r2SCAN+D4 predicts that a neutral Hg-on-Cu antisite in Cu2HgO4 [I41/amd] (28-atom cell, from the pure elements) has a formation energy of 1.98 eV.
r2SCAN predicts that Hf$_{5}$N$_{4}$ [R$\bar{3}$m] has a density of states within about 0.2 eV of the Fermi level of 0.455 states/eV per atom.